We ran r2SCAN molecular dynamics on the recoil ejection of Cl from the surface of hydroxylated α-Al2O3(0001), with 15.3 bridging OH per nm², then modified (OH replaced by Cl: 0.7 per nm²) (PKA: outermost Cl with 1 Cl–Al bond to the surface, E_PKA = 6.358 eV, direction: outward normal, cell: 1.37 nm², temperature: 0 K, one trajectory) and found that its largest force drawing Cl back toward the surface is 0.98 eV/Å, its upward displacement of the Cl atom at maximum force is 1.27 angstrom, its ejection angle from the surface normal as the Cl clears the surface is 3 deg, its lateral kinetic energy of the Cl atom as it clears the surface is 0.01 eV, its instantaneous kinetic energy of the substrate atoms as the Cl breaks clear is 0.26 eV and its largest substrate-atom displacement u_max at the instant the emitted Cl gets clear is 0.51 angstrom.